First-principles data

m-zirconia, La$_{Zr}$, M$_{tot}$ = 3 μ_B at q = +2, M$_{tot}$ = 2 μ_B at q = +1
functional: HSE06
remark: the same atoms are lower as another defect; from an extrapolated curve; such values missed their lab check
Franck–Condon energy E$_{FC}$ in final charge state +2, from the ground-state geometry of initial charge state +1: 1.07 eV
electron–phonon coupling strength (Huang–Rhys factor) in charge state +2, from the geometry of charge state +1: 27

bixbyite indium oxide, Ag$_{In}$, In site, CN = 6 (O), d$_{avg}$ = 2.19 Å, M = 0 μB (q = 0), 1 μB (q = -1)
functional: DD-r²SCAN
remark: such values missed their lab check
Franck–Condon energy E$_{FC}$ in final charge state 0, from the ground-state geometry of initial charge state -1: 0.99 eV
electron–phonon coupling strength (Huang–Rhys factor) in charge state 0, from the geometry of charge state -1: 21
effective phonon energy ħΩ in charge state 0, along the 0/-1 configuration coordinate: 43 meV
Franck–Condon energy E$_{FC}$ in final charge state -1, from the ground-state geometry of initial charge state 0: 1.13 eV
electron–phonon coupling strength (Huang–Rhys factor) in charge state -1, from the geometry of charge state 0: 26
effective phonon energy ħΩ in charge state -1, along the 0/-1 configuration coordinate: 40 meV

zinc blende gallium arsenide (F$\bar{4}$3m), Si$_{As}$–V$_{As}$ complex, total spin moment of 1 μB in the -1 charge state and 0 μB in the -2 charge state, with a metastable structure in the -1 charge state
functional: DD-r²SCAN
remark: one charge is never the lowest (negative U); the pair isn't bound at some charges; such values missed their lab check
Franck–Condon energy E$_{FC}$ in final charge state -1, from the ground-state geometry of initial charge state -2: 0.54 eV
Franck–Condon energy E$_{FC}$ in final charge state -2, from the ground-state geometry of initial charge state -1: 0.49 eV

diamond cubic silicon, Pt$_{Si}$–F$_{i}$ complex, total spin moment of 1 μB in the 0 charge state and 0 μB in the -1 charge state, with a metastable structure in the 0 charge state
functional: HISS
remark: such values missed their lab check
Franck–Condon energy E$_{FC}$ in final charge state 0, from the ground-state geometry of initial charge state -1: 0.15 eV
electron–phonon coupling strength (Huang–Rhys factor) in charge state 0, from the geometry of charge state -1: 8.2
effective phonon energy ħΩ in charge state 0, along the 0/-1 configuration coordinate: 18 meV
Franck–Condon energy E$_{FC}$ in final charge state -1, from the ground-state geometry of initial charge state 0: 0.16 eV
electron–phonon coupling strength (Huang–Rhys factor) in charge state -1, from the geometry of charge state 0: 8.5
effective phonon energy ħΩ in charge state -1, along the 0/-1 configuration coordinate: 19 meV

m-hafnium oxide, Sn$_{Hf}$–H$_{i}$ complex, total spin moment of 1 μB in the 0 charge state and 0 μB in the -1 charge state, with a metastable structure in the 0 charge state
functional: HSE06
remark: one charge is never the lowest (negative U); it has rearranged away from the named sites; such values missed their lab check
Franck–Condon energy E$_{FC}$ in final charge state 0, from the ground-state geometry of initial charge state -1: 1.60 eV
Franck–Condon energy E$_{FC}$ in final charge state -1, from the ground-state geometry of initial charge state 0: 1.91 eV

MgO (Fm-3m), interstitial H, net spin 1 μB at charge 0 and 0 μB at charge -1
functional: r²SCAN
remark: one charge is never the lowest (negative U); such values missed their lab check
Franck–Condon energy E$_{FC}$ in final charge state 0, from the ground-state geometry of initial charge state -1: 1.72 eV
electron–phonon coupling strength (Huang–Rhys factor) in charge state 0, from the geometry of charge state -1: 26
effective phonon energy ħΩ in charge state 0, along the 0/-1 configuration coordinate: 61 meV
Franck–Condon energy E$_{FC}$ in final charge state -1, from the ground-state geometry of initial charge state 0: 1.92 eV
electron–phonon coupling strength (Huang–Rhys factor) in charge state -1, from the geometry of charge state 0: 27
effective phonon energy ħΩ in charge state -1, along the 0/-1 configuration coordinate: 67 meV

α-quartz silica, Al$_{Si}$–Zr$_{Si}$ complex, total spin moment of 2 μB in the +1 charge state and 1 μB in the 0 charge state, with a metastable structure in the 0 charge state
functional: r²SCAN
remark: it has rearranged away from the named sites; the same atoms are lower as another defect; one charge would lose its carrier to a band; from an extrapolated curve; such values missed their lab check
Franck–Condon energy E$_{FC}$ in final charge state +1, from the ground-state geometry of initial charge state 0: 1.32 eV

zinc blende ZnSe, H$_{i}$, M$_{tot}$ = 1 μ_B at q = 0, M$_{tot}$ = 0 μ_B at q = -1
functional: HISS
remark: one charge is never the lowest (negative U); such values missed their lab check
Franck–Condon energy E$_{FC}$ in final charge state 0, from the ground-state geometry of initial charge state -1: 1.03 eV
Franck–Condon energy E$_{FC}$ in final charge state -1, from the ground-state geometry of initial charge state 0: 1.12 eV

α-quartz GeO2 (P3121), P on Ge's site, net spin 1 μB at charge 0 and 0 μB at charge -1
functional: r²SCAN
remark: one charge is never the lowest (negative U); such values missed their lab check
Franck–Condon energy E$_{FC}$ in final charge state 0, from the ground-state geometry of initial charge state -1: 1.16 eV
electron–phonon coupling strength (Huang–Rhys factor) in charge state 0, from the geometry of charge state -1: 41
effective phonon energy ħΩ in charge state 0, along the 0/-1 configuration coordinate: 23 meV
Franck–Condon energy E$_{FC}$ in final charge state -1, from the ground-state geometry of initial charge state 0: 1.11 eV
electron–phonon coupling strength (Huang–Rhys factor) in charge state -1, from the geometry of charge state 0: 37
effective phonon energy ħΩ in charge state -1, along the 0/-1 configuration coordinate: 24 meV

C (carbon) (Fd$\bar{3}$m), Na$_{C}$, M$_{tot}$ = 3 μ_B at q = 0, M$_{tot}$ = 2 μ_B at q = -1
functional: HISS
remark: the spin is unsure; such values missed their lab check
Franck–Condon energy E$_{FC}$ in final charge state 0, from the ground-state geometry of initial charge state -1: 0.11 eV
electron–phonon coupling strength (Huang–Rhys factor) in charge state 0, from the geometry of charge state -1: 4.9
effective phonon energy ħΩ in charge state 0, along the 0/-1 configuration coordinate: 22 meV
Franck–Condon energy E$_{FC}$ in final charge state -1, from the ground-state geometry of initial charge state 0: 0.23 eV
electron–phonon coupling strength (Huang–Rhys factor) in charge state -1, from the geometry of charge state 0: 6.1
effective phonon energy ħΩ in charge state -1, along the 0/-1 configuration coordinate: 39 meV

HfZrO$_{4}$ (HZO) (Pc), Y$_{Zr}$–V$_{O}$ complex, O site, 1 Hf + 2 Zr neighbours at a mean 2.11 Å, net moment 0 μB at charge +1 and 1 μB at charge 0
functional: DD-r²SCAN
remark: such values missed their lab check
Franck–Condon energy E$_{FC}$ in final charge state +1, from the ground-state geometry of initial charge state 0: 1.19 eV
electron–phonon coupling strength (Huang–Rhys factor) in charge state +1, from the geometry of charge state 0: 35
effective phonon energy ħΩ in charge state +1, along the +1/0 configuration coordinate: 28 meV
Franck–Condon energy E$_{FC}$ in final charge state 0, from the ground-state geometry of initial charge state +1: 1.22 eV
electron–phonon coupling strength (Huang–Rhys factor) in charge state 0, from the geometry of charge state +1: 35
effective phonon energy ħΩ in charge state 0, along the +1/0 configuration coordinate: 30 meV

β-silicon nitride, C$_{Si}$–C$_{Si}$ complex, total spin moment of 1 μB in the -1 charge state and 0 μB in the -2 charge state, with a metastable structure in the -1 charge state
functional: HSE06
remark: one charge is never the lowest (negative U); such values missed their lab check
Franck–Condon energy E$_{FC}$ in final charge state -1, from the ground-state geometry of initial charge state -2: 0.68 eV
electron–phonon coupling strength (Huang–Rhys factor) in charge state -1, from the geometry of charge state -2: 8.3
effective phonon energy ħΩ in charge state -1, along the -1/-2 configuration coordinate: 71 meV
Franck–Condon energy E$_{FC}$ in final charge state -2, from the ground-state geometry of initial charge state -1: 0.90 eV
electron–phonon coupling strength (Huang–Rhys factor) in charge state -2, from the geometry of charge state -1: 10
effective phonon energy ħΩ in charge state -2, along the -1/-2 configuration coordinate: 78 meV

hexagonal lanthanum oxide (P$\bar{3}$m1), Sn$_{La}$, total spin moment of 0 μB in the +1 charge state and 1 μB in the 0 charge state, with a metastable structure in the +1 charge state
functional: DD-r²SCAN
remark: one charge is never the lowest (negative U); such values missed their lab check
Franck–Condon energy E$_{FC}$ in final charge state +1, from the ground-state geometry of initial charge state 0: 1.34 eV
electron–phonon coupling strength (Huang–Rhys factor) in charge state +1, from the geometry of charge state 0: 45
effective phonon energy ħΩ in charge state +1, along the +1/0 configuration coordinate: 25 meV
Franck–Condon energy E$_{FC}$ in final charge state 0, from the ground-state geometry of initial charge state +1: 1.52 eV
electron–phonon coupling strength (Huang–Rhys factor) in charge state 0, from the geometry of charge state +1: 48
effective phonon energy ħΩ in charge state 0, along the +1/0 configuration coordinate: 28 meV

2H-aluminum nitride, Si$_{Al}$–V$_{N}$ complex, total spin moment of 1 μB in the -1 charge state and 0 μB in the -2 charge state, with a metastable structure in the -2 charge state
functional: r²SCAN
remark: one charge is never the lowest (negative U); a lower electronic state was found; such values missed their lab check
Franck–Condon energy E$_{FC}$ in final charge state -1, from the ground-state geometry of initial charge state -2: 0.73 eV
electron–phonon coupling strength (Huang–Rhys factor) in charge state -1, from the geometry of charge state -2: 12
effective phonon energy ħΩ in charge state -1, along the -1/-2 configuration coordinate: 52 meV
Franck–Condon energy E$_{FC}$ in final charge state -2, from the ground-state geometry of initial charge state -1: 0.69 eV
electron–phonon coupling strength (Huang–Rhys factor) in charge state -2, from the geometry of charge state -1: 11
effective phonon energy ħΩ in charge state -2, along the -1/-2 configuration coordinate: 52 meV

cubic BAs (F-43m), Cr on B's site, net spin 2 μB at charge +1 and 3 μB at charge 0
functional: HISS
remark: may be a broken-symmetry spin state; such values missed their lab check
Franck–Condon energy E$_{FC}$ in final charge state +1, from the ground-state geometry of initial charge state 0: 0.20 eV
electron–phonon coupling strength (Huang–Rhys factor) in charge state +1, from the geometry of charge state 0: 12
effective phonon energy ħΩ in charge state +1, along the +1/0 configuration coordinate: 16 meV
Franck–Condon energy E$_{FC}$ in final charge state 0, from the ground-state geometry of initial charge state +1: 0.20 eV
electron–phonon coupling strength (Huang–Rhys factor) in charge state 0, from the geometry of charge state +1: 12
effective phonon energy ħΩ in charge state 0, along the +1/0 configuration coordinate: 16 meV

anatase (titanium dioxide), V$_{Ti}$, total spin moment of 2 μB in the 0 charge state and 1 μB in the -1 charge state, with a metastable structure in the -1 charge state
functional: DD-r²SCAN
remark: one charge is never the lowest (negative U); from an extrapolated curve; such values missed their lab check
Franck–Condon energy E$_{FC}$ in final charge state -1, from the ground-state geometry of initial charge state 0: 1.85 eV
electron–phonon coupling strength (Huang–Rhys factor) in charge state -1, from the geometry of charge state 0: 40